Calculated properties

Within AM05, the Sn_{Sb} defect in Ga3SbS4 (I4/mmm, #139) (sublattice concentration 1/4) is found to have a mean density of states in a window of roughly ±0.4 eV centred on E_F of 0.388 states/eV per atom. Within PBEsol, the Br_{Te} defect in Mg3Cu2As2Te (P4/mmm, #123) (sublattice concentration 1/4) is found to have a mean density of states in a window of roughly ±0.4 eV centred on E_F of 0.292 states/eV per atom. Within PBEsol, BaThTe4 (C2/m, #12) is found to have a mean density of states in a window of roughly ±0.4 eV centred on E_F of 0.182 states/eV per atom. The Zn_{Al} defect in Ni12Al2BiSb (Fmm2, #42) (sublattice concentration 1/4) was studied in rev-vdW-DF2, where its mean density of states in a window of roughly ±0.4 eV centred on E_F equals 0.833 states/eV per atom. Within PBEsol, Br substituting for Se in a sheet of TaWS3Se (25% Br) is found to have a mean density of states in a window of roughly ±0.4 eV centred on E_F of 0.382 states/eV per atom. Within SCAN, the As_{C} defect (site 1 of 2) in CSi3 (P3m1, #156) (sublattice concentration 1/8) is found to have a mean density of states in a window of roughly ±0.4 eV centred on E_F of 0.137 states/eV per atom. The Cd_{Al} defect (site 2 of 4) in TiTaAl4 (Amm2, #38) (sublattice concentration 1/24) was studied in AM05, where its mean density of states in a window of roughly ±0.4 eV centred on E_F equals 0.434 states/eV per atom. The B_{C} defect (site 3 of 7) in Ti2Ta3Nb2C7 (R3m, #160) (B doping level: 4.76%) was studied in PBE, where its mean density of states in a window of roughly ±0.4 eV centred on E_F equals 0.303 states/eV per atom.